rVV10 predicts that a Ca-on-Bi substitution (site 2 of 2) in Bi3 Se4 (R-3m) (1 of 12 replaced) has a density of states within about 0.4 eV of the Fermi energy of 0.347 states/eV per atom.
HSE06 gives Au substituting for Ni in NiAl (I41/amd) (1 in 18) a density of states within about 0.4 eV of the Fermi energy of 0.166 states/eV per atom.
r2SCAN gives Hf substituting for Nb in A15 Nb3Pt (Pm-3n) (1 in 24) a density of states within about 0.4 eV of the Fermi energy of 1.008 states/eV per atom.
LDA predicts that a Ge-on-In substitution in Ag3 Au8 In2 (Cmmm) (1 of 4 replaced) has a density of states within about 0.4 eV of the Fermi energy of 0.308 states/eV per atom.
LDA gives Ru substituting for Nb (next to 2 Au and 12 Nb) in Nb3Au2 (I4/mmm) (1 in 15) a density of states within about 0.4 eV of the Fermi energy of 0.662 states/eV per atom.
r2SCAN gives a neutral Ge-on-Co antisite (14-fold site) in Co5 Fe1 Ge3 (P6_3/mcm) (supercell size: 36 atoms) a density of states within about 0.4 eV of the Fermi energy of 0.455 states/eV per atom, an electron spin polarization in an energy window around EF of -20.82 % and a largest atomic spin magnetic moment of 2.982 Bohr magnetons.
HSE12s gives a neutral Hf vacancy defect (8-fold site) in Hf5 Si4 (P-31m) (supercell size: 54 atoms) a density of states within about 0.4 eV of the Fermi energy of 0.375 states/eV per atom.
LDA predicts that a Sn-on-Ge substitution in Ge3 Y5 (P6_3/mcm) (1 of 12 replaced) has a density of states within about 0.4 eV of the Fermi energy of 0.658 states/eV per atom.